Task: estimate the r²SCAN result for the (10-10) surface plane of CeCo₃B₂ [P6/mmm] (terminated by CeCo over B).
Answer: E_vac − E_F 3.60 eV

Task: estimate the r²SCAN result for the (110) surface plane of NaAg₂ [Fd-3m] (terminated by a half layer of Ag over NaAg).
Answer: E_vac − E_F 3.51 eV

Q: What does r²SCAN give for the (111) surface plane of Rh₂ZnGe [Fm-3m] (terminated by Zn over Rh)?
A: The E_vac − E_F is 4.34 eV.

Task: estimate the r²SCAN result for the (10-10) surface plane of gamma-molybdenum monocarbide [P-6m2] (terminated by Mo over C).
Answer: E_vac − E_F 5.04 eV
Measurements on MoC (phase not stated) find a work function of 3.8 eV.

Task: estimate the r²SCAN result for the (100) surface of Co23B6 [Fm-3m] (ending in 2 Co over B).
Answer: E_vac − E_F 4.23 eV

Task: estimate the r²SCAN result for the (111) surface plane of Ti₂NiIr [Fm-3m] (terminated by a half layer of Ni over Ti).
Answer: E_vac − E_F 3.46 eV

Task: estimate the r²SCAN result for the (010) surface plane of Zr₃NiO [Cmcm] (terminated by a half layer of O over Zr).
Answer: E_vac − E_F 3.53 eV

Task: estimate the r²SCAN result for the (110) surface of Fe5B2P [I4/mcm] (ending in B over Fe4B2).
Answer: E_vac − E_F 5.01 eV